{"formula": "LaHBrI", "sg": "R3m", "case": "at 1 GPa", "xc": "rVV10", "lowest optical phonon at the zone centre (negative if imaginary) [cm⁻¹]": 82.06}
{"formula": "In2Ga2S3Se", "sg": "Cm", "case": "+3% (100) biaxial strain", "xc": "LDA (VWN)", "calculated smallest direct gap [eV]": 0.222}
{"formula": "Ti4IrAu", "sg": "P4/mmm", "xc": "r2SCAN meta-GGA", "volume [Å³ per atom]": 16.2}
{"formula": "Ca5S4Se", "sg": "I4/mmm", "xc": "r2SCAN meta-GGA", "energy of formation [eV per atom]": -2.42}
{"formula": "Nb2CrRu", "sg": "Fm-3m", "xc": "DFT (PBEsol)", "volume [Å³ per atom]": 14.9}
{"formula": "MgNiO2", "sg": "P4/mmm", "xc": "HSE06 hybrid DFT", "net moment [μB per atom]": 0.50}
{"formula": "Ni2CuSn", "sg": "I4/mmm", "case": "-2% biaxial strain in the (001) plane", "xc": "PET-MAD-S 1.6 (machine-learned potential)", "remark": "without LO-TO splitting", "top optical phonon [cm⁻¹]": 246}
{"formula": "Ti2TaNb3", "sg": "P3m1", "case": "fixed Ti2TaW3 cell", "xc": "optB88-vdW", "density of states within about 0.2 eV of the Fermi level [states/eV per atom]": 1.362}
{"formula": "InAl2P2Sb", "sg": "I-4m2", "case": "at 2 GPa", "xc": "DFT (PBEsol)", "lowest optical phonon at the zone centre (negative if imaginary) [cm⁻¹]": 63.70, "mean lattice thermal conductivity at 300 K [W/(m K)]": 24.11, "lattice thermal conductivity across the c axis at 300 K [W/(m K)]": 27.08, "mean lattice thermal conductivity at 300 K with a single isotope of each element [W/(m K)]": 24.33}
{"formula": "1T-HfS2", "case": "uniaxial strain ε = +3% along [1-100]", "xc": "HSE06+D3(BJ)", "calculated smallest direct gap [eV]": 2.604}
{"formula": "La5Si", "sg": "Cmmm", "xc": "r2SCAN meta-GGA", "volume [Å³ per atom]": 31.7}
{"formula": "LiYPtSi", "sg": "F-43m", "xc": "r2SCAN50", "calculated smallest direct gap [eV]": 3.886}
{"formula": "CrMn2Ga", "sg": "Fm-3m", "case": "+2.4% (001) biaxial strain", "xc": "PET-OMat-S (machine-learned potential)", "energy relative to the unstrained cell [meV/atom]": 8.706, "mean in-plane stress, positive in tension [GPa]": 4.600}
{"formula": "LaMgNi2Ga2", "sg": "P-3m1", "case": "at 9 GPa", "xc": "BLYP", "density of states within about 0.2 eV of the Fermi level [states/eV per atom]": 0.610}
{"formula": "Ga2AsN", "sg": "Cm", "xc": "rev-vdW-DF2", "volume [Å³ per atom]": 16.6}
{"formula": "VGeBi", "sg": "I4mm", "xc": "PET-OMAD-S (machine-learned potential)", "energy of formation [eV per atom]": 0.16}
{"formula": "Sr2Zn3Al4Si", "sg": "P-4m2", "xc": "HSE06 hybrid DFT", "density of states within about 0.2 eV of the Fermi level [states/eV per atom]": 0.254}
{"formula": "Zn6S5Te", "sg": "Cm", "case": "uniaxial strain ε = +1% along [010]", "xc": "DD-RSH-CAM", "calculated smallest direct gap [eV]": 2.315}
{"formula": "ScGaAl2N4", "sg": "R3m", "case": "+1.5% (0001) biaxial strain", "xc": "DD-r2SCANH", "calculated smallest direct gap [eV]": 4.252}
{"formula": "AlGaO2", "sg": "Cc", "xc": "vdW-DF2", "volume [Å³ per atom]": 16.2}
{"formula": "ScAu4Sn", "sg": "P6/mmm", "xc": "r2SCAN meta-GGA", "energy of formation [eV per atom]": -0.38}
{"formula": "SrCa2Ga4", "sg": "Immm", "case": "+3.6% biaxial strain in the (001) plane", "xc": "HSE06 hybrid DFT", "density of states within about 0.2 eV of the Fermi level [states/eV per atom]": 0.409, "energy relative to the unstrained cell [meV/atom]": 19.17, "mean in-plane stress, positive in tension [GPa]": 2.935}
{"formula": "SnGeCO6", "sg": "P312", "xc": "DFT (PBEsol)", "hole mass (harmonic mean over directions) [m_e]": 2.428}
{"formula": "ZrV4W", "sg": "F-43m", "case": "at 3 GPa", "xc": "HSE06 hybrid DFT", "remark": "without LO-TO splitting", "top optical phonon [cm⁻¹]": 326}
{"formula": "AlZr4InC2", "sg": "P-6m2", "xc": "r2SCAN meta-GGA", "density [g/cm³]": 6.153, "mean distance to the nearest neighbour [Å]": 2.502, "lattice constant a [Å]": 3.341, "lattice constant c [Å]": 14.82, "mean distance from the Al site to its 12 nearest neighbours [Å]": 3.199}
{"formula": "wurtzite BeTe", "sg": "P63mc", "case": "+0.75% (11-20) biaxial strain", "xc": "vdW-DF3-opt1", "volume [Å³ per atom]": 22.6}
{"formula": "hexagonal Mn3Ge", "case": "uniaxial strain ε = -1.5% along [0001]", "xc": "HSE06 hybrid DFT", "lowest optical phonon at the zone centre (negative if imaginary) [cm⁻¹]": 91.60}
{"formula": "ZrZnAg", "sg": "P4/nmm", "xc": "r2SCAN meta-GGA", "volume [Å³ per atom]": 18.1}
{"formula": "Ti2MoPd", "sg": "P4/mmm", "xc": "r2SCAN meta-GGA", "lattice constant a [Å]": 3.163, "lattice constant c [Å]": 6.248, "density [g/cm³]": 7.918, "mean distance to the nearest neighbour [Å]": 2.707}
{"formula": "Mn3CuN", "sg": "P-4m2", "xc": "MS1", "net moment [μB per atom]": 0.00}
{"formula": "TlHSe", "sg": "P-1", "xc": "HSE06+D3(BJ)", "bulk modulus [GPa]": 14}
{"formula": "AgHgBi2As2", "sg": "Pm", "xc": "DFT (PBEsol)", "density of states within about 0.2 eV of the Fermi level [states/eV per atom]": 0.358}